Simulation summary

F-terminated monoclinic HfO2(001) (7.6 bridging F/nm²), O atom (bonded to H and C, and to Hf of the surface; donating an H bond to O) of intact adsorbed EtOH, adsorbate coverage of 0.95 per nm² by HSE06 ΔSCF on r2SCAN+rVV10 geometries (remark: its lab check passed, but had no case like this; one of several forms of this termination; the surface is metastable, as it has a lower form) => O 1s binding energy (referenced to the vacuum level of the adsorbate-free surface, calibrated to one measured line) 539.17 eV, ΔEB(O 1s) relative to the substrate line 2.69 eV